First-principles data

At the r2SCAN level, hexagonal La-Hf-Sn compound LaHfSn3 (P63/mmc, no. 194) shows a colour parameter L* of 80, a colour parameter a* of -2, a color parameter b* of 5 and a chroma (C*ab) of 5.
At the r2SCAN level, tetragonal Ti-Fe-Pd compound Ti4Fe3Pd (P4/mmm, no. 123) shows a colour parameter L* of 76, a colour parameter a* of 3, a color parameter b* of 4 and a chroma (C*ab) of 5.
At the r2SCAN level, tetragonal Hf-Zr-Fe compound HfZrFe2 (P4/mmm, no. 123) shows a colour parameter L* of 77, a colour parameter a* of 1, a color parameter b* of 1 and a chroma (C*ab) of 2.
At the r2SCAN+rVV10 level, orthorhombic Sr-La-Pd compound SrLaPd (Cmcm, no. 63) shows a colour parameter L* of 76, a colour parameter a* of 2, a color parameter b* of 8 and a chroma (C*ab) of 8.
At the r2SCAN+rVV10 level, rhombohedral Sr-Al compound SrAl (R-3m, no. 166) shows a colour parameter L* of 78, a colour parameter a* of 5, a color parameter b* of 9 and a chroma (C*ab) of 11.
According to r2SCAN, trigonal Ba-Au-Zn-In compound BaAu2Zn2In (P-3m1, no. 164) has a colour parameter L* of 84, a colour parameter a* of 1, a color parameter b* of -4 and a chroma (C*ab) of 4.
At the r2SCAN level, tetragonal Ca-Zn-Ga-Al compound Ca2Zn3GaAl4 (P-4m2, no. 115) shows a colour parameter L* of 81, a colour parameter a* of 1, a color parameter b* of -1 and a chroma (C*ab) of 2.
At the r2SCAN level, orthorhombic Hf-Pd-Zn compound Hf4PdZn (Cmmm, no. 65) shows a colour parameter L* of 77, a colour parameter a* of 2, a color parameter b* of -2 and a chroma (C*ab) of 3.
At the r2SCAN level, monoclinic BaPd2SnSb (barium palladium tin antimonide) (P21/m, no. 11) shows a colour parameter L* of 78, a colour parameter a* of 1, a color parameter b* of 35 and a chroma (C*ab) of 35.
According to r2SCAN+rVV10, monoclinic Ba2Sn2S5 (barium tin sulfide) (C2/m, no. 12) has a colour parameter L* of 69, a colour parameter a* of 0.00, a color parameter b* of 25 and a chroma (C*ab) of 25.
At the r2SCAN level, MgNi6In8 (R-3) shows a colour parameter L* of 76, a colour parameter a* of 0.00, a color parameter b* of 1 and a chroma (C*ab) of 1.
At the r2SCAN level, orthorhombic Ir-Zn-Ga compound Ir6ZnGa5 (Immm, no. 71) shows a colour parameter L* of 74, a colour parameter a* of 1, a color parameter b* of 1 and a chroma (C*ab) of 2.
At the r2SCAN level, tetragonal Pt-Au-Zn compound PtAuZn2 (P4/mmm, no. 123) shows a colour parameter L* of 82, a colour parameter a* of 9, a color parameter b* of 12 and a chroma (C*ab) of 15.
According to r2SCAN, Sr3Zn2Ge4 (C2/m) has a colour parameter L* of 72, a colour parameter a* of -3, a color parameter b* of -1 and a chroma (C*ab) of 3.
At the r2SCAN level, cubic Nb-Ir-Ga compound Nb6IrGa (Pm-3, no. 200) shows a colour parameter L* of 84, a colour parameter a* of 2, a color parameter b* of 3 and a chroma (C*ab) of 3.
According to r2SCAN, BaPd2Zn3 (Cmcm) has a colour parameter L* of 83, a colour parameter a* of -1, a color parameter b* of 5 and a chroma (C*ab) of 5.
According to r2SCAN, orthorhombic Sr-Ag-Sn compound Sr3Ag2Sn3 (Cmcm, no. 63) has a colour parameter L* of 75, a colour parameter a* of -2, a color parameter b* of 0.00 and a chroma (C*ab) of 2.
According to r2SCAN, tetragonal Ta-Co-Pd compound TaCo2Pd (P4/mmm, no. 123) has a colour parameter L* of 85, a colour parameter a* of 1, a color parameter b* of 0.00 and a chroma (C*ab) of 1.
According to r2SCAN, Sr3Al2Sn2 (Immm) has a colour parameter L* of 73, a colour parameter a* of 0.00, a color parameter b* of -2 and a chroma (C*ab) of 2.
At the r2SCAN level, tetragonal W-Fe-Al compound WFe3Al2 (P4/mmm, no. 123) shows a colour parameter L* of 76, a colour parameter a* of 0.00, a color parameter b* of 4 and a chroma (C*ab) of 4.
According to r2SCAN, tetragonal LaAu4Al8Ge (lanthanum gold aluminum germanide) (I4/mmm, no. 139) has a colour parameter L* of 73, a colour parameter a* of -1, a color parameter b* of -2 and a chroma (C*ab) of 2.
At the r2SCAN+rVV10 level, monoclinic Ba2AlS4 (barium aluminum sulfide) (P21/m, no. 11) shows a colour parameter L* of 58, a colour parameter a* of 8, a color parameter b* of 29 and a chroma (C*ab) of 31.
At the r2SCAN level, Mn5Si3-type Si3Y5 shows a colour parameter L* of 73, a colour parameter a* of 2, a color parameter b* of -2 and a chroma (C*ab) of 3.
At the r2SCAN level, orthorhombic Mo-Co-Pt compound Mo2CoPt (Pmmm, no. 47) shows a colour parameter L* of 84, a colour parameter a* of 1, a color parameter b* of 2 and a chroma (C*ab) of 2.